## hexagonal Ni2In (P63/mmc)
DFT (PBEsol) results
E_f: -0.04 eV per atom

## MgNb2 (P6_3/mmc)
MACE-MPA-0 (machine-learned potential) results
E_f: 0.34 eV per atom

## Ga3B3N5As (P3m1)
rev-vdW-DF2 results
lattice parameter a: 3.038 Å
unit-cell parameter c: 20.07 Å
crystallographic density Dx: 4.001 g cm⁻³
average nearest-neighbor distance ⟨dNN⟩: 1.785 Å

## TiMo2N3 (P-3m1), strained +6.75% in shear between [0001] and [11-20]
DFT (PBE) results
density of states N(E) averaged over approximately EF ± 0.4 eV: 0.415 states/eV per atom
strain-induced change in total energy: 35.68 meV atom⁻¹
shearing stress: 16.77 GPa

## Ni2Zn2SbAs (P4mm)
SevenNet-l3i5 (machine-learned potential) results
E_f: -0.15 eV per atom

## ScNbSn4 (I422)
MACE-MPA-0 (machine-learned potential) results
remark: without LO-TO splitting
ω_max(Γ): 241 1/cm

## Li6NSb (P-6m2)
DFT (PBEsol) results
cell volume per atom: 14.3 A^3/atom

## cubic double perovskite Ba2ZnWO6
HSE06@PBE results
theoretical smallest direct gap: 4.937 eV

## Cr3TaCN3 (P3m1), +1.6% [0001] uniaxial strain
DFT (r2SCAN) results
cell volume per atom: 8.9 A^3/atom

## ZrSn3S8 (R-3m), (0001)-plane biaxial strain: +1.5%
DFT (r2SCAN) results
cell volume per atom: 24.4 A^3/atom

## Pb3SnS2Se2 (Pmmm), -3% uniaxial strain along [100]
DFT (r2SCAN) results
cell volume per atom: 27.3 A^3/atom

## BaHgGeSe4 (Ama2), strained +3.6% in shear between [001] and [010]
DFT (PBE) results
electron effective mass m*: 0.51 mₑ

## MgCdZn2Te4 (Cm), (001)-plane biaxial strain: -0.75%
PET-OMAD-S (machine-learned potential) results
cell volume per atom: 30.5 A^3/atom

## AuGa3 (I4/mmm)
r2SCAN+SOC results
remark: doubtful: it includes the strain energy of another functional's geometry
E_f: 0.07 eV per atom

## KNbO3 (Pm-3m)
GW (G0W0 from PBEsol) results
theoretical E_gap: 2.60 eV

## CrNiSe2 (P-3m1), at 7.5 GPa
AM05 results
magnetization M: 0.57 Bohr magnetons per atom

## SnSe2, sheet, biaxial strain ε∥ = -1.2%
SevenNet-0+D3(BJ) (machine-learned potential) results
lowest ω_opt(Γ) (< 0 if imaginary): 108.3 1/cm

## SiO2 (Pna2_1), -1.5% [001] uniaxial strain
DFT (PBE) results
distance from O to its farthest first-shell neighbor: 1.626 Å
average Poisson strain: 0.075 %

## KSc3VP4 (P-43m), (001)-plane biaxial strain: +1.2%
DFT (PBEsol) results
density of states N(E) averaged over approximately EF ± 0.2 eV: 1.092 states/eV per atom
strain-induced change in total energy: 1.228 meV atom⁻¹
average of the two in-plane principal stresses (tension taken as positive): 0.669 GPa

## TiMoN2 (P-6), (0001)-plane biaxial strain: +1.5%
WC results
density of states N(E) averaged over approximately EF ± 0.4 eV: 0.186 states/eV per atom

## La2Ni5Cu5 (Amm2), (001)-plane biaxial strain: -3%
DFT (PBE) results
density of states N(E) averaged over approximately EF ± 0.4 eV: 0.528 states/eV per atom
strain-induced change in total energy: 16.52 meV atom⁻¹
average of the two in-plane principal stresses (tension taken as positive): -5.897 GPa

## D022 TaAl3
DFT (LDA) results
density of states N(E) averaged over approximately EF ± 0.2 eV: 0.165 states/eV per atom
average band velocity magnitude at EF: 3.428 10⁵ m/s
modulus of rigidity (Hill average): 116.5 GPa
modulus of elasticity (Hill average): 275.9 GPa
second-order elastic constant C11: 275.9 GPa
second-order elastic constant C12: 107.1 GPa

## LaScFe4 (F-43m)
SevenNet-0 (machine-learned potential) results
bulk modulus: 84 GPa

## MnFe2CuGe2 (P3m1)
DFT (PBEsol) results
density of states N(E) averaged over approximately EF ± 0.2 eV: 0.764 states/eV per atom
spin polarization around the Fermi energy: -20.83 %
largest atomic spin magnetic moment: 2.566 μ_B

## ZnTiAg2 (Fm-3m)
PET-OMAD-S (machine-learned potential) results
lowest ω_opt(Γ) (< 0 if imaginary): 118.2 1/cm

## HgSWO6 (P-421m)
DFT (PBE) results
remark: doubtful
electron effective mass m*: 1.84 mₑ

## IrCo (R-3m)
DFT (PBE) results
remark: not the ground state
density of states N(E) averaged over approximately EF ± 0.2 eV: 1.394 states/eV per atom
average band velocity magnitude at EF: 3.936 10⁵ m/s
spin polarization around the Fermi energy: -14.88 %
largest atomic spin magnetic moment: 1.533 μ_B

## TiTaNbC3 (P3m1)
MACE-MPA-0 (machine-learned potential) results
lowest ω_opt(Γ) (< 0 if imaginary): 118.9 1/cm

## ScCoO3 (R-3c)
PET-OMat-S (machine-learned potential) results
lowest ω_opt(Γ) (< 0 if imaginary): -198.4 1/cm

## InGaSe3 (R32)
DFT (PBE) results
remark: doubtful: it includes the strain energy of another functional's geometry
E_f: -0.42 eV per atom

## Al2O3 (R3m), +1.5% [11-20] uniaxial strain, lateral dimensions fixed
HSE06@PBE results
theoretical smallest direct gap: 5.588 eV
experiment: unstrained Al2O3 (α, R-3c): band gap 8.8 eV (300 K)

## AgLiTaNbO6 (R3), lattice parameters set to NaLiTaNbO6 values
HSE06@PBE results
theoretical E_gap: 3.99 eV